{"formula": "Cs3RbNp2Te6", "sg": "C2/m, #12", "xc": "r2SCAN+rVV10", "hole mass along the b-axis [m0]": 0.60, "m*_h,∥c [m0]": 2.2}
{"formula": "CeNpN2Te", "sg": "I4mm, #107", "xc": "r2SCAN", "m_h* (ab plane) [m0]": 3.7, "m*_h,∥c [m0]": 3.3}